DFT results

At the HSE06 level, Y on Al's site next to interstitial N in wurtzite AlN in P63mc (charge 0, spin 1/2, about Cs symmetry, nucleus: Al with 4 N at 1.85 to 1.90 Å, 4.41 Å from the atom with the most spin, mean of 2 alike) (remark: the isotropic part lacks core polarization) shows a principal ²⁷Al hyperfine value (smallest in size) of 1.99 MHz, a principal ²⁷Al hyperfine value (middle in size) of 2.08 MHz and a principal ²⁷Al hyperfine value (largest in size) of 3.50 MHz.